Crystal	Symmetry	Method	Remark	ΔE_mix vs. Pmmm Rh3PtAl4 and Pmmm Ir3PtAl4 [meV/atom]
Ir3Rh3Pt2Al8	Fmm2	DFT-LDA	doubtful: it includes the strain energy of another functional's geometry	1.610